DFT results

Formula, Functional, Remark, "Energy of formation from CH4(g), H2O(g), SiH4(g) and H2(g) [eV]"
SiHOC(CH3)(CHC(CH3)(O)) on Ru(10-15), r2SCAN+rVV10//rev-vdW-DF2, "the same calculation in rev-vdW-DF2 missed its lab check; a bond is so stretched that an adsorbate may be little more than its pieces; some starts fell apart, so it may be short-lived", 1.03